Computed values

Mg3Rh4Ga [P4/mmm, tetragonal]
functional: r²SCAN
bare conduction-electron plasma energy Ep: 6.35 eV
lowest plasmon energy: 16.81 eV
negative of the ratio of the real to the imaginary part of the permittivity at 633 nm: 0.22
absorptance averaged over the solar spectrum in the opaque limit: 36 %
visible light transmittance of a 10 nm film: 32 %
width of the energy range where the principal components of Re ε differ in sign: 0.00 eV

BaAgGa [P213]
functional: r²SCAN
bare conduction-electron plasma energy Ep: 1.62 eV
lowest plasmon energy: 8.91 eV
negative of the ratio of the real to the imaginary part of the permittivity at 633 nm: 0.07
absorptance averaged over the solar spectrum in the opaque limit: 43 %
visible light transmittance of a 10 nm film: 25 %
average interband contribution to Im(ε) in the 800–2500 nm range: 32

Y6Sb3TeSe2 [C2/m, monoclinic]
functional: r2SCAN+rVV10
bare conduction-electron plasma energy Ep: 3.91 eV
lowest principal unscreened plasma frequency: 3.63 eV
lowest plasmon energy: 1.40 eV
transparency bandwidth above the plasmon resonance: 0.00 eV
absorptance averaged over the solar spectrum in the opaque limit: 58 %
visible light transmittance of a 10 nm film: 53 %

ZrAlB4 [P6/mmm, hexagonal]
functional: r²SCAN
bare conduction-electron plasma energy Ep: 5.35 eV
lowest principal unscreened plasma frequency: 5.29 eV
lowest plasmon energy: 21.59 eV
absorptance averaged over the solar spectrum in the opaque limit: 49 %
visible light transmittance of a 10 nm film: 34 %
width of the energy range where the principal components of Re ε differ in sign: 0.00 eV